First-principles data

r2SCAN gives Ba3Pt3Zn2 (Cmcm, #63) a reflectance (450 nm) of 41 %, a reflectance (550 nm) of 42 %, a reflectance (633 nm) of 44 % and a reflectance (650 nm) of 45 %.
r2SCAN gives SrZn2Ti2O7 (Imm2, #44) a quadrupole coupling size (Zn) of 13.2 MHz, a highest NQR line (Zn) of 3.58 MHz, a field gradient Vzz (Ti) of -4.51 ×10²¹ V/m², a field gradient's asymmetry (Ti) of 0.97, a quadrupole coupling size (Ti) of 26.9 MHz and a highest NQR line (Ti) of 5.19 MHz.
r2SCAN predicts that Zr2TaZn (Pmmm, #47) has a plasma frequency of 4.75 eV, a rms Fermi velocity of 4.45 ×10⁵ m/s, a resistivity times mean free path of 10.5 ×10⁻¹⁶ Ω m², a lowest plasma frequency of 3.52 eV, a highest plasma frequency of 5.49 eV and a resistivity times mean free path along best axis of 7.70 ×10⁻¹⁶ Ω m².
r2SCAN+rVV10 predicts that SrCa5Sb4 (C2/m, #12) has a computed least direct gap with spin-orbit coupling of 0.63 eV.
r2SCAN predicts that NbRu4Sn3 (I4/mmm) has a net moment of 0.1 μB/atom.
r2SCAN gives BaLaCuRuO6 (P1, #1) a bulk over shear modulus of 2.54, a longitudinal sound speed of 5.63 km/s, a transverse sound speed of 2.86 km/s, a mean sound speed of 3.21 km/s, a Debye temperature of 409 K and a minimum lattice thermal conductivity of 1.2 W/(m K).
r2SCAN predicts that SrMg4Ni (Pmma) has a states at the Fermi level of 0.58 per eV per atom.
r2SCAN shifted to the HSE06 gap gives La2CuScS5 (Cmc21) a computed onset above band gap of 0.40 eV, an onset of direct absorption at 10 per μm of 1.44 eV, a direct absorption at 589 nm of 5.5 per μm and an efficiency of an ideal solar cell 0.5 μm thick by direct absorption of 21.5 %.